Simulation summary

When the (11-20) surface of Cd2PI [R3m] (6.5 Å film) is calculated with DFT-PBEsol, the EA is 3.83 eV.

We ran AM05 on Mo_Nb (site 2 of 4) in Nb2AsP [P1] (1 out of 12) and found that its computed HOMO-LUMO gap is 0.000 eV.

We ran SCAN on a (001)-oriented film of TiSi2 (titanium disilicide) (around 8 angstroms thick, outermost titanium swapped out for tantalum) and found that its average DOS within approximately ±0.2 eV of the Fermi level is 0.647 states/eV per atom.

When neutral V_Ca (site 2 of 2) in Ca4In4SbAs3 [R3m] (24-atom supercell, elemental reference states) is calculated with DFT-PBE (remark: doubtful: it includes the strain energy of another functional's geometry), the E_form is 2.55 eV.

We ran DFT-PBE on neutral V_Zr in Co2ZrSi2 [Fmmm] (biaxially strained by -1% in the (110) plane (ordered-cell indices), supercell of 25 atoms) and found that its mean radial displacement of the defect's first coordination shell (positive outward) is -0.004 angstrom and its maximum change in position of a host atom is 0.064 angstrom.

When a (110)-oriented film of NbRh (around 8 angstroms thick, outermost rhodium swapped out for iridium) is calculated with DFT-PBEsol, the electron work function is 4.61 eV.

When the (100) surface of Ag2InN2I [I-4m2] (8.5 Å film) is calculated with DFT-PBEsol, the mean nearest-neighbor separation is 2.276 angstrom, the separation of the film's two opposite outermost atomic planes is 7.162 angstrom and the smallest interatomic separation is 2.052 angstrom.

We ran DFT-PBE on CsK3Pt2C4 [P3m1] (remark: doubtful: the cell and its end members may not have kept one structure) and found that its energy of mixing ΔE_mix (reference states: Cs2PtC2 and K2PtC2, both in space group P-3m1) is 17.19 meV/atom.

When a freestanding sheet of CrCl3 (chromic chloride) is calculated with revPBE, the ionization potential (IP) is 6.68 eV.

When a GaAl2As2P(010) slab [Cm] (8.0-Å-thick slab) is calculated with MS2 (remark: doubtful: it includes the strain energy of another functional's geometry), the specific surface energy is 0.87 J m-2.

When an In3AlP4(11-20) slab [P3m1] (10.2-Å-thick slab) is calculated with WC (remark: doubtful: it includes the strain energy of another functional's geometry), the specific surface energy is 0.64 J m-2.

We ran rSCAN on a ZrNiGe2(100) slab [Pmn21] (7.9-Å-thick slab) (remark: doubtful: it includes the strain energy of another functional's geometry) and found that its specific surface energy is 1.34 J m-2.